With mBEEF, we obtain for a nanosheet of YTeBr in No. 59 (1 layer thick) (remark: doubtful: it includes the strain energy of another functional's geometry) a formation enthalpy of -1.9 eV/atom.